hexagonal AgCd in P-6m2, superlattice period 1 + 1 by DFT-PBE (remark: doubtful) -> resistivity times mean free path, ρλ (mean over directions) 8.873 10⁻¹⁶ Ω m², resistivity times mean free path, ρλ (in the basal plane) 8.487 10⁻¹⁶ Ω m²
tetragonal CuCo in P4/nmm, superlattice period 2 + 2 by DFT-PBE -> resistivity times mean free path, ρλ (mean over directions) 6.897 10⁻¹⁶ Ω m², resistivity times mean free path, ρλ (in the basal plane) 6.164 10⁻¹⁶ Ω m², resistivity times mean free path, ρλ (along c) 9.052 10⁻¹⁶ Ω m²
NiPd in P4/mmm, 3 + 3 superlattice by DFT-PBEsol -> resistivity times mean free path, ρλ (mean over directions) 5.879 10⁻¹⁶ Ω m², resistivity times mean free path, ρλ (in the basal plane) 5.449 10⁻¹⁶ Ω m², resistivity times mean free path, ρλ (along c) 6.983 10⁻¹⁶ Ω m²